{"compound": "monoclinic InBi2Se4Cl", "space_group": "C2/m", "method": "r2SCAN0", "calculated band gap [eV]": 2.46}
{"compound": "tetragonal BiLiCa", "space_group": "P4/nmm", "method": "HSE03", "calculated band gap [eV]": 1.15}
{"compound": "triclinic Cu2HPS4", "space_group": "P1", "method": "DD-RSH-CAM", "calculated band gap [eV]": 2.71}
{"compound": "tetragonal Ag4Mo", "space_group": "I4/mmm", "method": "PBEsol+DMFT", "calculated band gap [eV]": 0.00}
{"compound": "rhombohedral Ru2Ta3", "space_group": "R-3m", "system": "on the lattice of Mo3Ru2", "method": "HSE06", "calculated band gap [eV]": 0.00}
{"compound": "alpha-cristobalite GeO2", "method": "GLLB-SC", "calculated band gap [eV]": 6.33, "measured": "GeO2 (rutile, P42/mnm): band gap 4.68 eV"}
{"compound": "trigonal Bi4As2Se3", "space_group": "P-3m1", "method": "HSE12", "calculated band gap [eV]": 0.88}
{"compound": "trigonal Ni2CdBr6", "space_group": "P-31m", "method": "evGW@r2SCAN", "calculated band gap [eV]": 5.42}
{"compound": "rhombohedral WMoCa6O12", "space_group": "R-3", "system": "+2% uniaxial strain along [11-20]", "method": "HSE06", "calculated band gap [eV]": 4.13}
{"compound": "RbMgAuTe2", "space_group": "I-4m2", "method": "HSE06", "calculated band gap [eV]": 1.62}
{"compound": "tetragonal CoCuNi6", "space_group": "P4/mmm", "method": "r²SCAN", "calculated band gap [eV]": 0.00}
{"compound": "trigonal PbGe3", "space_group": "P3m1", "system": "on the lattice of SnGe3", "method": "PBEsol", "calculated band gap [eV]": 0.00}